Simulation summary

Within r²SCAN+SOC, a neutral Sc vacancy (site 2 of 3) in AuPd<sub>4</sub>Sc<sub>5</sub> (P4/mmm) (simulation box of 40 atoms) is found to have a near-Fermi-level density of states (DOS, window half-width ≈ 0.4 eV) of 0.644 states/eV per atom. Within r2SCAN meta-GGA, Sn substituting for Cr in NbCrN (P4/nmm) (1 in 8) is found to have a near-Fermi-level density of states (DOS, window half-width ≈ 0.4 eV) of 0.417 states/eV per atom. Within SCAN, HfGa2-type Al<sub>2</sub>Ti is found to have a near-Fermi-level density of states (DOS, window half-width ≈ 0.4 eV) of 0.425 states/eV per atom. A neutral Zr vacancy (site 1 of 2) in Zr3TaN4 (R-3m) (32-atom cell) was studied in r²SCAN+SOC, where its near-Fermi-level density of states (DOS, window half-width ≈ 0.4 eV) equals 0.269 states/eV per atom. trigonal BaSi<sub>2</sub> was studied in HISS, where its near-Fermi-level density of states (DOS, window half-width ≈ 0.4 eV) equals 0.188 states/eV per atom. NiPd<sub>2</sub>Zn (P4/mmm) was studied in EV93, where its near-Fermi-level density of states (DOS, window half-width ≈ 0.4 eV) equals 0.962 states/eV per atom. Within HSE06 hybrid DFT, a neutral Ni vacancy in GeNi<sub>2</sub>Sr (P6<sub>3</sub>/mmc) (simulation box of 32 atoms) is found to have a near-Fermi-level density of states (DOS, window half-width ≈ 0.4 eV) of 0.426 states/eV per atom. B<sub>2</sub>Ta<sub>3</sub> (P4/mbm) was studied in r2SCAN meta-GGA, where its near-Fermi-level density of states (DOS, window half-width ≈ 0.4 eV) equals 0.259 states/eV per atom. Within r²SCAN+SOC, a neutral Ca vacancy in CaSc2Pd2 (P4/mbm) (30-atom cell) is found to have a near-Fermi-level density of states (DOS, window half-width ≈ 0.4 eV) of 0.770 states/eV per atom. Within DFT (PBEsol), HgS<sub>3</sub>Sn<sub>2</sub> (I4/mmm) is found to have a near-Fermi-level density of states (DOS, window half-width ≈ 0.4 eV) of 0.287 states/eV per atom. Within r²SCAN+D3(BJ), a neutral O interstitial in K<sub>3</sub>Nb<sub>2</sub>O<sub>9</sub>Ti (P-3m1) (simulation box of 30 atoms) is found to have a near-Fermi-level density of states (DOS, window half-width ≈ 0.4 eV) of 0.000 states/eV per atom. Within DFT (PBEsol), Co2P2O7 (C2/m) is found to have a near-Fermi-level density of states (DOS, window half-width ≈ 0.4 eV) of 0.544 states/eV per atom, an electron spin polarization in an energy window around E<sub>F</sub> of -99.58 % and a highest spin moment of any atom of 2.614 Bohr magnetons. Within r²SCAN+rVV10, Mo<sub>2</sub>NbW<sub>5</sub> (I4/mmm) is found to have a near-Fermi-level density of states (DOS, window half-width ≈ 0.4 eV) of 0.416 states/eV per atom. Within vdW-DF3-opt1, a neutral Al-on-Pt antisite defect in AlCuPtTi (F-43m) (simulation box of 32 atoms) is found to have a near-Fermi-level density of states (DOS, window half-width ≈ 0.4 eV) of 0.459 states/eV per atom. A neutral Mg vacancy (site 1 of 2) in HfMg<sub>2</sub>Rh<sub>4</sub>Zr (P4/mmm) (simulation box of 32 atoms) was studied in r2SCAN meta-GGA, where its near-Fermi-level density of states (DOS, window half-width ≈ 0.4 eV) equals 0.277 states/eV per atom. Within r²SCAN+D3(BJ)+SOC, Zr2PtGa2 (P4/mbm) is found to have a near-Fermi-level density of states (DOS, window half-width ≈ 0.4 eV) of 0.368 states/eV per atom.